DFT results

PBEsol predicts that GaAlS3 in Cm has a shortest interatomic distance d<sub>min</sub> of 2.248 Å.
MACE-MPA-0 (machine-learned potential) predicts that a neutral C vacancy (site 1 of 3) in Ta4C3 in R3m (28-atom cell, C-rich) has an energy of formation of 1.3 eV.
Experiment gives bulk Zr2Ni (I4/mcm) a band gap of 0 eV (a metal, no gap). r2SCAN gives the (101) surface of C16 Zr2Ni in I4/mcm (8.2 Å film) a calculated energy gap of 0.0 eV.
PBE predicts that HgZnSe2 in P3m1 has a formation energy of -0.4 eV/atom.
LDA predicts that the (100) surface of HfTi in C2 (10.5 Å film) has a calculated energy gap of 0.0 eV.
PBEsol predicts that P substituting for Sb in Al4SbAs3 in P-43m (1 in 4) has a substitution energy E<sub>sub</sub> of -1.1 eV.
PBE predicts that a Nb atom occupying a Hf lattice site in polar orthorhombic hafnia in Pca2<sub>1</sub> (1 in every 8 substituted) (remark: doubtful: it includes the strain energy of another functional's geometry) has a substitution energy E<sub>sub</sub> of 4.1 eV.
r2SCAN gives a (10-10)-oriented surface of CsNiCl3-type caesium cadmium bromide (13.2 Å thin film) a surface energy σ of 0.1 J/m².
PBE predicts that the (111) surface of Al in Fm-3m (11.7 Å film) has a DOS near E<sub>F</sub> (about ±0.2 eV) of 0.474 states/eV per atom.
PET-MAD-S 1.6 (machine-learned potential) predicts that ordered CdS<sub>0.2</sub>Te<sub>0.8</sub> in R3m has a formation energy of -0.6 eV/atom.
SevenNet-l3i5+D3(BJ) (machine-learned potential) predicts that TaNbP2O10 in P4mm has a G<sub>Hill</sub> of 61.40 GPa, a Young's modulus (Voigt–Reuss–Hill average) of 157.2 GPa, a maximum zone-centre phonon frequency ω<sub>max</sub> of the modelled cell of 1133 cm^-1, a ΔE<sub>mix</sub> vs. P4/nmm NbPO<sub>5</sub> and P4/nmm TaPO<sub>5</sub> of 1.334 meV per atom, a polycrystalline Poisson's ratio ν (Hill average) of 0.280 and a longitudinal sound velocity v<sub>l</sub> (polycrystalline) of 6.462 km/s.
PBEsol gives a two-dimensional structure of BaSnF4 an E<sub>vac</sub> − E<sub>CBM</sub> of 1.5 eV.